Simulation summary

With r²SCAN+rVV10 with HSE06 band edges, we obtain for a fcc Co(111)/hexagonal BaAgSb(0001) Schottky contact (remark: this method failed a lab check: a barrier's change between two metals on one substrate) an E_c − E_F at the interface of 0.835 eV and an E_F − E_v at the interface of -0.480 eV. Calculations on an orthorhombic YSi(001)/tetragonal GeO2(101) Schottky contact, fit 2 with r²SCAN+rVV10 with HSE06 band edges (remark: this method failed a lab check: a barrier's change between two metals on one substrate) yield an E_c − E_F at the interface of 0.0715 eV and an E_F − E_v at the interface of 3.68 eV. With r²SCAN+rVV10 with HSE06 band edges, we obtain for a fcc Al(100)/cubic SrS(100) Schottky contact (remark: this method failed a lab check: a barrier's change between two metals on one substrate) an E_c − E_F at the interface of 1.14 eV and an E_F − E_v at the interface of 2.28 eV. Calculations on Fm-3m Pt(100) on F-43m BeTe(100), fit 2 with r²SCAN+rVV10 with HSE06 band edges (remark: this method failed a lab check: a barrier's change between two metals on one substrate) yield an E_c − E_F at the interface of 2.23 eV and an E_F − E_v at the interface of 0.153 eV. Calculations on the Rh2Si/Si(111) interface with r²SCAN with HSE06 band edges yield an E_c − E_F at the interface of 0.647 eV and an E_F − E_v at the interface of 0.472 eV. With r²SCAN+rVV10 with HSE06 band edges, we obtain for a cubic LuS(100)/cubic MgS(100) Schottky contact (remark: this method failed a lab check: a barrier's change between two metals on one substrate) an E_c − E_F at the interface of 0.0568 eV and an E_F − E_v at the interface of 3.78 eV. With r²SCAN+rVV10 with HSE06 band edges, we obtain for Pm-3m NbRh3(110) on F-43m GaSb(110), fit 2 (remark: this method failed a lab check: a barrier's change between two metals on one substrate) an E_c − E_F at the interface of 0.413 eV and an E_F − E_v at the interface of 0.201 eV. Calculations on a hexagonal NbN(10-11)/TiO2(110) (P4_2/mnm) Schottky contact, fit 4 with r²SCAN+rVV10 with HSE06 band edges (remark: this method failed a lab check: a barrier's change between two metals on one substrate) yield an E_c − E_F at the interface of 0.399 eV and an E_F − E_v at the interface of 2.98 eV.